First-principles data

optB88-vdW//rev-vdW-DF2 run on CCCHCHCCC(ads) → CCHCHCC(ads) + C2(ads) on Ru(0001) (remark: not checked against measurements) finished: ΔE_rxn (species adsorbed separately) = -0.05 eV
r2SCAN+rVV10 run on H-terminated Si0.5Ge0.5(100)-(2×1) with one H per dimer atom, etch step (*Ge)(*Si)SiH2 + H(g) → (*Ge)SiH3 + *Si• (H• breaking the Si-Si back bond; once the site has reacted with 1 H2), at a site with one Si that starts bonded to H at 1.49, H at 1.49, Si at 2.35 and Ge at 2.39 Å, whose 2.35 Å bond breaks, 1.22 nm² cell (remark: not checked against measurements; one random arrangement of the alloy) finished: reaction energy ΔE_r (product relative to isolated reactants) = -1.09 eV
ωB97M-V//r2SCAN+rVV10 run on a-HfO2 (6.7 OH/nm²), reaction Hf(NMe2)4 → HfC8H24N4(H)* (in which the surface's O-H bond parts, with what it took from the surface in brackets; Hf(NMe2)4 = tetrakis(dimethylamido)hafnium) at a full inhibitor layer of pyrrole (bound by pyrrole + OH* → C4H4N* + H2O; 3.3 per nm²), less one molecule per cell,, 1.19 nm² cell (remark: not checked against measurements; a product has no bond to the surface, and might desorb; one patch of a glass that a learned potential made) finished: reaction energy to the adsorbed products, relative to the separated reactants = -1.90 eV
rev-vdW-DF2 run on *SiBr2CH3 → *SiBrCH3 + *Br on Mo3Si(110) (Si-terminated) (remark: not checked against measurements) finished: ΔE_rxn (species adsorbed separately) = -0.01 eV
r2SCAN+rVV10 run on amorphous-phase MgAl2O4, reaction Mg-O + H2O → Mg-OH + H-O of one molecule with one Mg-O bond, at one 2.08 Å bond picked as typical, with the attacked Mg bonded to 5 O, and the leaving O to 1 Al and 3 Mg at angles of 89°, 109° and 128° to the bond (remark: this method missed its lab check on reaction energies; a learned potential made the glass; other bonds change too; the search is unsure in glasses with a metal) finished: energy change on reaction, starting from the free gas and the gas-free glass (negative when favoured) = 0.69 eV
rev-vdW-DF2 run on dissociation of adsorbed CoH(PF3)4 into adsorbed Co(PF3)4 and H on the Al/Co-terminated CoAl(110) surface (remark: this method puts whole depositions too far uphill) finished: ΔE_rxn (species adsorbed separately) = -1.80 eV
r2SCAN+rVV10 run on native cobalt oxide, modelled as wurtzite CoO(0001) with 5.7 bridging OH/nm², reaction OH* + Hacac → acac* + H2O (Hacac = acetylacetone (enol)), 1.40 nm² cell (remark: not checked against measurements) finished: reaction energy to the adsorbed products, relative to the separated reactants = -1.67 eV, reaction energy including product desorption, relative to the separated reactants = -0.71 eV, energy cost of desorbing the volatile by-product = 0.96 eV
RPBE//rev-vdW-DF2 run on dissociation of adsorbed O2 into 2 adsorbed O atoms on Rh(111) at an EtCp coverage of 1.9 nm⁻², 1.57 nm² cell (remark: not checked against measurements) finished: ΔE_rxn (species adsorbed separately) = -2.73 eV